Calculated properties

r2SCAN+rVV10 gives RbPbPrBr$_6$ (space group #163) a valence-band separation E$_{v1}$ − E$_{v2}$ of 0.00 eV.